Q: What does PBEsol with a finer k-mesh on r2SCAN+rVV10 geometries give for FE Hf0.5Zr0.5O2(111) (Pca2_1) between (111)-oriented platinum plates with no voltage across them (6 cation planes thick, ordered alloy, fcc Pt strained to fit the film, abrupt single-domain model, polarization counted from cubic fluorite, with 1/2 N added for each outermost cation at its top interface, polarized away from the top interface) (remark: the same calculation in HSE06 missed its lab check; an electrode reconstructed)?
A: The n-type SBH (polarization away from the interface) is 2.53 eV, the electron SBH at the interface on the head side of the polarization vector is 2.12 eV, the Φp (P pointing away from the interface) is 1.46 eV and the hole injection barrier at the electrode to which the polarization points is 1.86 eV.

Task: estimate the RPBE//rev-vdW-DF2 result for the reaction Sc(Me-amd)3* → Sc(CH3NC(CH3)NCH2)(Me-amd)2* + H* on Sc/Si-terminated ScSi(010) (axes c < a < b) (Me-amd: N,N'-dimethylacetamidinate) (remark: this method puts whole depositions too far uphill).
Answer: ΔrE for separately adsorbed species 0.03 eV

Task: estimate the RPBE//rev-vdW-DF2 result for atomic I adsorbed on Ru/Si-terminated CsCl-type RuSi(110) precovered with 6.2 CO per nm² (lateral cell area: 0.97 nm²) (remark: the same calculation in rev-vdW-DF2 missed its lab check on clean surfaces).
Answer: adsorption energy E_ads (negative = bound) -1.74 eV and ΔE_ads relative to the clean surface (positive = weaker adsorption) 0.37 eV

Task: estimate the RPBE ΔSCF on r2SCAN+rVV10 geometries result for a C atom (bonded to H and 2 C, and to 3 Ta of the surface; one of 2 alike) of intact adsorbed HfCp(NMe2)3 on clean Ta(110) surface (adsorption density 0.81 nm⁻²) (remark: its lab check passed, but had no case like this; partly dissociated, with a bond stretched by over 18%).
Answer: C 1s core-level binding energy relative to EF (calibrated against one experimental peak) 284.76 eV

Q: What does r²SCAN give for the (112)[1-10] symmetric tilt grain boundary in C11b WSi2 (normal tension at 0 K, lateral dimensions held fixed, 42-site periodic bicrystal, 4.5 Å narrowest, boundaries 14 Å apart, 450 eV basis cutoff, strain taken against the clean bicrystal's length) (remark: not fully relaxed)?
A: The maximum void radius (center to nearest nucleus) at 12% strain is 2.6 angstrom and the largest lateral slip between neighbouring atoms at 12% strain is 0.4 angstrom.

Task: estimate the r2SCAN+rVV10 result for an I atom (bonded to Ti, and to 3 Ir of the surface) of intact adsorbed TiI4 on clean Ir(111) surface (adsorption density 0.98 nm⁻²) (remark: partly dissociated, with a bond stretched by over 18%; at best metastable, as a reacted form is lower).
Answer: bond distance R(I–Ti) 2.98 angstrom, minimum I–Ir bond distance to the substrate 2.76 angstrom, longest adsorbate–surface I–Ir bond 3.07 angstrom and Δz above the uppermost heavy atom of the adsorbate-free surface 2.4 angstrom

Task: estimate the HISS result for V_O defect in the interface region of a-La2O3 on a-HfO2 (distance to interface 2 = 5.2 Å, in a-HfO2, Hf coordination number 3, EF − E_VBM(a-La2O3) = 0, μ from the O2 molecule) (remark: one site in one model; not checked against measurements).
Answer: defect formation energy in charge state -1 11.27 eV and defect formation energy in charge state -2 16.15 eV

Task: estimate the RPBE result for one Bi atom adsorbed on θ-TaN(0001) with NH occupying every site of the next N layer (no reaction with the surface) (remark: the same calculation in r2SCAN+rVV10 missed its lab check; the intact adatom is only metastable; an idealized termination).
Answer: adatom binding energy Eb, free-atom reference (positive = bound) 0.06 eV

Task: estimate the HSE06 result for C on O's site next to Si on Hf's site in monoclinic HfO2 [P21/c] (charge -1, spin 1/2, on the O site with 4 Hf at a mean 2.20 Å, about C1 symmetry, nucleus: O with 1 Si at 1.66 Å and 2 Hf at 2.06 to 2.14 Å, 2.74 Å from the atom with the most spin) (remark: this charge is never the stable one).
Answer: isotropic ¹⁷O HFCC -6.54 MHz, ¹⁷O anisotropic HFCC A_aniso (A∥ = A_iso + 2A_aniso) -2.28 MHz, e²qQ/h for ¹⁷O -2.25 MHz, asymmetry parameter of the electric-field-gradient (EFG) tensor 0.58, site spin magnetisation (Voronoi-cell integration) 0.014 electrons and PAW-sphere s spin population of the atom 0.001 electrons

Task: estimate the rev-vdW-DF2 result for the elementary step NH3* ⟶ NH2* + H* on a Ru(10-15) surface precovered with 4-isopropyltoluene at 0.6 nm⁻² (1.69 nm² cell, cymene: p-cymene) (remark: the barrier may be too high, as the path starts above the reactants' lowest state; the search may have missed a lower arrangement of the layer).
Answer: N–H distance in the transition state, breaking bond 1.40 angstrom, imaginary frequency of the transition state (magnitude, rigid slab) 1171 cm-1, transition-state net Bader charge of the adsorbate -0.14 e and ZPVE correction to the forward barrier height -0.17 eV

Q: What does HISS give for interstitial H in amorphous Ga-Zn oxide (Ga:Zn = 1:5) (150-atom sample no. 3, Fermi level at the conduction band minimum, against ½H2) (remark: a learned potential made the glass; not checked against measurements)?
A: The lowest defect formation energy over all sites, charge state +1 is -0.48 eV.

Q: What does rev-vdW-DF2 give for Mg in place of one Si atom 2.8 Å below the Si/Ti-terminated C54-TiSi2(131) surface (axes a < b < c)?
A: The Δz of Mg from the topmost clean-surface atoms (positive outward) is -2.81 angstrom, the deviation of the magnesium atom from the regular lattice position is 0.05 angstrom, the distance between Mg and the closest Si atom is 2.60 angstrom, the distance between Mg and the closest Ti atom is 2.67 angstrom, the Bader charge of the magnesium atom is 1.44 e and the maximum host-atom displacement is 0.19 angstrom.

Q: What does r²SCAN give for S substitution for Al at the coincidence-lattice interface between IrAl(110) and O-terminated α-quartz SiO2(0001) (solute on the most open Al site, one per 1.27 nm², 10:6 cell match, 0° rotation, SiO2 strain 1.4% and -0.6%) (remark: not checked against measurements; an idealized interface, with no sites tried inside the SiO2; the partner has distorted; the host has moments that may be an artifact; the solute relaxes over 1 Å off that site)?
A: The solute segregation energy, referenced to a substitutional site in bulk IrAl (negative values favour segregation) is -2.92 eV.

Q: What does RPBE//rev-vdW-DF2 give for Al(N(CH3)2)3 adsorbed on Al/Sc-terminated Al3Sc(111) precovered with 5.4 I per nm² (lateral cell area: 2.03 nm²) (remark: the same calculation in rev-vdW-DF2 missed its lab check on clean surfaces; the surface itself rearranges; it binds differently on the clean surface)?
A: The ΔE_ads relative to the clean surface (positive = weaker adsorption) is 1.98 eV.

Task: estimate the PBEsol on HSE06 geometries result for a Cu substitutional on Hf in zircon-type HfO4Si (charge -2, spin 1/2, about C2v symmetry, nucleus: O with 1 Si at 1.62 Å, 1 Cu at 2.06 Å and 1 Hf at 2.19 Å, 2.06 Å from the atom with the most spin, mean of 2 alike).
Answer: isotropic ¹⁷O HFCC -52.1 MHz, ¹⁷O anisotropic HFCC A_aniso (A∥ = A_iso + 2A_aniso) -10.8 MHz, e²qQ/h for ¹⁷O 3.57 MHz and site spin magnetisation (Voronoi-cell integration) 0.066 electrons

Q: What does ωB97M-V/SMD//B3LYP-D4 give for H-rich nitride or polysilazane cluster SiH2(NH2)-H: Si-H bond cleavage by aqueous HF2⁻ (explicit solvation by 3 further H2O, 1 mol dm⁻³ etchant, by an associative mechanism) (remark: this method missed its lab check)?
A: The reactant complex (RC) electronic energy relative to infinitely separated reactants is -33.0 kJ/mol, the electronic energy change from the separated reactants to the first transition state (forming the Si-F bond) is -22.8 kJ/mol, the relative electronic energy of the first intermediate (adduct, separated reactants = 0) is -88.8 kJ/mol, the Eel(TS2, Si–F forming) − Eel(separated reactants) is -66.9 kJ/mol, the ΔE_elec of INT2 (adduct) vs. separated reactants is -87.0 kJ/mol and the electronic energy ΔE of the third TS (rupture of the Si–H bond) measured from the isolated reactants is -20.9 kJ/mol.